First-principles data

Task: estimate the r²SCAN+SOC result for the (100) surface of SrMg4Ga2 in Cmmm (4.5 Å film).
Answer: vacuum work function 3.11 eV

Q: What does HSE06 give for the (001) surface of ZrTiAg in P4/nmm (9.3 Å film) (remark: doubtful: it includes the strain energy of another functional's geometry)?
A: The surface energy is 1.33 J/m2.

Task: estimate the HSE12s result for TiNbRh6In4 in I4/mmm.
Answer: volume 16.1 Å³ per atom

Q: What does PBEsol give for a neutral selenium monovacancy (next to 4 Mg) in BaMg2MnSe4 in P2_1/m (32-atom simulation cell, with respect to the elemental phases)?
A: The defect formation energy is 3.48 eV.

Q: What does N12 give for CaMg5Se6 in C2/m?
A: The calculated Eg^dir is 2.134 eV.

Task: estimate the HSE06 result for the Y2Sc2AlN5 (100) surface in C2/m (14.1 Å slab).
Answer: calculated VBM–CBM gap 0.34 eV

Task: estimate the PBEsol result for Zr5TiGa2C2 in Amm2.
Answer: calculated VBM–CBM gap 0.00 eV

Q: What does HSE12s give for the Hf3Co2Au3 (10-10) surface in P-62m (6.0 Å slab)?
A: The vacuum work function is 3.89 eV.